Cu4Zn2Ge2S4TeSe3 (P1) was studied in HISS+SOC (remark: doubtful: it includes the strain energy of another functional's geometry), where its energy relative to the composition-weighted average of Cu2ZnGeS2Te2 and Cu2ZnGeS2Se2 in their C2 forms equals 7.111 meV per atom.